Calculated properties

| Crystal | Symmetry | Case | Method | Remark | E_b(solute–vacancy), with E_b > 0 for attraction [eV] |
|---|---|---|---|---|---|
| titanium trialuminide | I4/mmm | vacancy-mediated Fe diffusion, on Al's site, paired with a vacancy of Al | PBEsol on r2SCAN geometries | not checked against measurements | 0.25 |
| hafnium nitride | Fm-3m | vacancy-mediated Zn diffusion, on N's site, paired with a vacancy of N | RPBE on r2SCAN geometries | not checked against measurements | 0.21 |